Computed values

rhombohedral ordered Ge1.5Si1.5N4 (R3), V(N)^0 (next to 1 Ge and 2 Si), 28-atom host supercell / r2SCAN / net μ_spin per cell 1 μB / maximum local spin moment 0.214 μB
cubic ordered Zn0.75Cd0.25O (Pm-3m) / r2SCAN / mean atomic volume 11 Å^3/atom
LaAlH6 (R-3m), (11-20) surface, 9.7 Å film / PBEsol / ionization potential (IP) 5.2 eV
trigonal Al2 In1 N6 Y3 (P31m), N(i)^0, 36-atom supercell, referenced to the pure elements / PBEsol / E_form 1.3 eV
monoclinic O8 Sc1 Ta2 Y1 (P2) / SevenNet-0 (machine-learned potential) / K0 144 GPa
Ge3N4 (I-43d) / PBEsol / ΔHf -0.1 eV/atom [expt.: Ge3N4 (phase not stated): formation enthalpy -15.7 kcal/mol, or -0.0973 eV/atom (298 K)]
Al2GaNP2 (P3m1), (11-20) surface, 7.3 Å film / PBE / ionization potential (IP) 5.5 eV
Li2TiF6 (P42/mnm), (001) surface, 13.6 Å film / r2SCAN / ionization potential (IP) 8.8 eV
monoclinic Bi1 In1 Se3 (C2/m) / PBE+D3(BJ) / cell parameter a 18.82 Å / cell parameter along the b axis 4.043 Å / unit cell dimension c 7.049 Å / ρ 7.001 g/cm³ / average nearest-neighbor distance 2.773 Å / β angle of the conventional unit cell 97.24 deg
rhombohedral Bi2 Fe1 O6 Sc1 (R3), Al(Fe), 1/4 substitution / LDA (remark: not the ground state) / net μ_spin per cell 15 μB / maximum local spin moment 4.080 μB
K2MgH2F2 (I4/mmm), (001) surface, 19.9 Å film / HSE06@PBE / calculated E_gap 4.5 eV
wurtzite MgTe(11-20) surface (P63mc), film thickness 20.5 Å / PW91 / surface energy γ 0.3 J m-2
Cr3Si (Pm-3n) / r2SCAN / DOS within ~0.4 eV of EF 0.671 states/eV per atom
cubic ordered Hf0.5Zr0.5Mo2 (F-43m), Sc(Zr), 1/4 substitution / PBEsol / DOS within ~0.4 eV of EF 0.624 states/eV per atom
orthorhombic B2 Fe1 Ni1(010) surface (Pmn21), film thickness 5.2 Å / PBEsol / E_vac − EF 4.6 eV
RuRh (R-3m), (11-20) surface, 6.7 Å film / PBEsol / average nearest-neighbor distance 2.545 Å / film thickness (nucleus to nucleus) 5.137 Å / min. internuclear distance 2.499 Å
Ga2Al3Sb4As (R3m), (11-20) surface, 4.3 Å film / PBE / ionization potential (IP) 5.1 eV
orthorhombic ordered Al0.5Ga0.5N(100) surface (Pca21), film thickness 13.7 Å / PW91 / ionization potential (IP) 5.7 eV
tetragonal Ge2 W1(001) surface (I4/mmm), film thickness 8.2 Å / r2SCAN / DOS within ~0.2 eV of EF 0.580 states/eV per atom
wurtzite GaP (P63mc), (11-20) surface, 5.8 Å film / PBE+D3 / E_vac − E_CBM 4.5 eV [expt.: GaP (cubic, F-43m): electron affinity 4 eV]
Co1 Cu1 Si2, (010)-oriented slab, around 11 Å in thickness, indices relative to the ordered structure's axes / rev-vdW-DF2 / E_vac − EF 4.2 eV
trigonal As2 B1 Ga2 Sb1(11-20) surface (P3m1), film thickness 5.8 Å / HSEsol / E_vac − E_CBM 4.8 eV
In5GaSe6 (Cm), sheet, 2 layers / r²SCAN+D3(BJ) (remark: doubtful) / ionization potential (IP) 5.9 eV
A15 Mo3Al (Pm-3n), Mn(Al), 1/8 substitution / PBE / substitutional energy 1.4 eV
hexagonal Mo1 N2 Nb1 (P-6m2), Ti(Mo), 1/9 substitution / r2SCAN / DOS within ~0.4 eV of EF 0.420 states/eV per atom
AuBe5-type ZrNi5 (F-43m), Nb(Zr), 1/4 substitution / PBE (remark: doubtful) / DOS within ~0.4 eV of EF 1.099 states/eV per atom / spin polarization near EF -2.52 % / net μ_spin per cell 0.278 μB
orthorhombic ordered Sn0.5Ge0.5S (Pmc21), atomically thin sheet, 1-layer slab / HSE06@PBE / calculated Eg (direct) 2.307 eV
orthorhombic Br2 Sr1(100) surface (Pnma), film thickness 17.3 Å / PBE / E_vac − E_CBM 2.3 eV
alpha-cristobalite SiO2(100) surface, film thickness 12.7 Å / MACE-MPA-0 (machine-learned potential) / surface energy γ 1.8 J m-2 [expt.: SiO2 (phase not stated): mean surface energy 0.287 J/m²]
CuZnS2 (P3m1) / PBE / DOS within ~0.2 eV of EF 0.517 states/eV per atom / Voigt–Reuss–Hill shear modulus 25.82 GPa / isotropic Young's modulus in the Voigt–Reuss–Hill (VRH) scheme 69.49 GPa / single-crystal elastic constant C11 114.6 GPa / single-crystal elastic constant C12 62.09 GPa / single-crystal elastic constant C13 47.80 GPa
orthorhombic Mg1 Pb1(100) surface (Pmma), film thickness 13.3 Å / PBEsol / surface energy γ 0.5 J m-2
defect chalcopyrite ZnGa2S4 (I-4), Si(Ga) (site 1 of 2), 1/10 substitution / PBE / calculated E_gap (HOMO-LUMO) 0.000 eV